Crystal; System; Theory; Remark; Result
monoclinic HfO2, space group P21/c, doped with neodymium (6.25% of cation sites) and containing 1.56% compensating oxygen vacancies; fully relaxed, single Hf30Nd2O63 SQS; r2SCAN+rVV10; -; "average Bader charge of Nd 2.19 e; average Bader charge of Hf 2.72 e; average Bader charge of O -1.36 e"
Pca2₁ HfO2 with 12.5% Nd on cation sites, compensated by vacancies on 3.12% of O sites; fully relaxed, single Hf28Nd4O62 SQS; r2SCAN+rVV10; the polar phase is strongly distorted; "average Bader charge of Nd 2.21 e; average Bader charge of Hf 2.72 e; average Bader charge of O -1.37 e"
monoclinic (P21/c) Hf0.5Zr0.5O2 with Nd on 18.8% of the cation sites and compensating vacancies on 4.69% of the O sites; stress-free, one quasi-random Hf13Zr13Nd6O61 cell; r2SCAN+rVV10; a more distorted form of the stress-free monoclinic phase is lower; "average Bader charge of Nd 2.20 e; average Bader charge of Hf 2.72 e; average Bader charge of Zr 2.66 e; average Bader charge of O -1.36 e"
tetragonal P42/nmc HfO2 with Nd substituting 6.25% of the cation sites and charge-compensating vacancies on 1.56% of the O sites; polar-phase (111) in-plane lattice, ε_∥ = 0%, this phase in its lowest-energy epitaxial orientation, single quasirandom Hf30Nd2O63 supercell; r2SCAN+rVV10; the tetragonal cell is distorted, and is tetragonal only on average; "average Bader charge of Nd 2.22 e; average Bader charge of Hf 2.73 e; average Bader charge of O -1.37 e"